Calculated properties

- BaLa₂ZnS₅ in I4/mcm, vanadium-on-Zn substitution: r²SCAN with HSE06 band edges (remark: further charges may be stable) unpaired electrons (charge +3) 0.00, unpaired electrons (charge +2) 1, unpaired electrons (charge +1) 2, unpaired electrons (charge 0) 3
- defect spinel Zn₂Ti₃O₈, Nb-on-Ti substitution (Nb_Ti): r²SCAN with HSE06 band edges (remark: further charges may be stable) unpaired electrons (charge +1) 0.00, unpaired electrons (charge 0) 1
- C₁₁H₁₆Cl₃N₅Pd in P1̄, O-on-Cl substitution (O_Cl), site 2i at 0.05 0.89 0.79: r²SCAN+rVV10 with HSE06 band edges unpaired electrons (charge 0) 1, unpaired electrons (charge -1) 0.00
- Ag₃BiO₃ in I4₁, vacancy on the Ag sublattice (V_Ag), site 8b at 0.03 0.59 0.12: r²SCAN with HSE06 band edges (remark: further charges may be stable) unpaired electrons (charge 0) 1, unpaired electrons (charge -1) 0.00
- RbHfF₅ in Cmce, Sr-on-Rb substitution (Sr_Rb): r²SCAN with HSE06 band edges (remark: further charges may be stable) unpaired electrons (charge +1) 0.00, unpaired electrons (charge 0) 1
- Ag2GaBSe4 in I-4, B vacancy: r²SCAN with HSE06 band edges (remark: further charges may be stable) unpaired electrons (charge +1) 0.00, unpaired electrons (charge 0) 3, unpaired electrons (charge -2) 1, unpaired electrons (charge -3) 0.00
- Ruddlesden-Popper Rb₂CdCl₄, Li-on-Cd substitution (Li_Cd): r²SCAN+rVV10 with HSE06 band edges (remark: further charges may be stable) unpaired electrons (charge 0) 1, unpaired electrons (charge -1) 0.00
- AgIn₃P₂Te₂ in P4̄m2, P-on-Te antisite (P_Te): r²SCAN+rVV10 with HSE06 band edges unpaired electrons (charge 0) 1, unpaired electrons (charge -1) 0.00
- NaLaGa4S8 in Fddd, La on Na's site: r²SCAN with HSE06 band edges (remark: further charges may be stable) unpaired electrons (charge +2) 0.00, unpaired electrons (charge +1) 1
- Tm₆UO₁₂ in R3̄, H interstitial (Hᵢ): r²SCAN with HSE06 band edges (remark: further charges may be stable) unpaired electrons (charge +1) 0.00, unpaired electrons (charge 0) 1
- AgCuGa₂Te₂Se₂ in C2, vacancy on the Te sublattice (V_Te): r²SCAN+rVV10 with HSE06 band edges unpaired electrons (charge +2) 0.00, unpaired electrons (charge 0) 0.00, unpaired electrons (charge -1) 1, unpaired electrons (charge -2) 0.00
- CaIn₂S₄ in Cccm, S-on-In antisite (S_In): r²SCAN with HSE06 band edges (remark: further charges may be stable) unpaired electrons (charge +1) 0.00, unpaired electrons (charge 0) 1, unpaired electrons (charge -1) 0.00